Simulation summary

Task: estimate the SCAN0 result for C$_{28}$H$_{12}$F$_{4}$N$_{4}$O$_{2}$S$_{2}$ (space group P-1, triclinic) (under an applied pressure of 3 GPa).
Answer: computed direct band gap 1.565 eV

Task: estimate the HSE06+D3 result for C$_{4}$H$_{9}$AsO$_{4}$S (space group Pc, monoclinic).
Answer: computed direct band gap 5.373 eV

Q: What does GW (G0W0 from PBEsol) give for LiNGeO (space group R-3)?
A: The computed direct band gap is 2.906 eV.

Task: estimate the MN15 result for wurtzite GaAs (space group P6$_{3}$mc, hexagonal) (biaxially strained by -3% in the (11-20) plane).
Answer: computed direct band gap 2.522 eV
When unstrained GaAs (cubic, F-43m) is measured, the band gap is 1.42 eV (direct).

Task: estimate the HSE06 hybrid DFT result for SrMgZnF6 (space group P312) (+1% biaxial strain in the (0001) plane).
Answer: computed direct band gap 7.783 eV, elastic strain energy 0.767 meV atom⁻¹ and ⟨σ$_{∥}$⟩ (tension positive) 1.108 GPa

Q: What does B1WC give for Cu$_{2}$SiS$_{2}$Se (space group Imm2, orthorhombic) (remark: doubtful)?
A: The computed direct band gap is 1.380 eV.

Task: estimate the LC-ωPBE result for rhombohedral BiFeO$_{3}$ (space group R3c, rhombohedral) (+1.8% shear, axes [0001] and [11-20]).
Answer: computed direct band gap 8.577 eV and largest single-site spin moment (m$_{max}$) 4.078 μB
Experimentally, unstrained BiFeO3 (perovskite, R3c) has an ordered moment of 3.7 μB (for Fe, neutron diffraction).

Q: What does TASK give for ZrGeO$_{4}$ (space group I4$_{1}$/a, tetragonal) (+4.5% shear, axes [100] and [001])?
A: The computed direct band gap is 5.415 eV.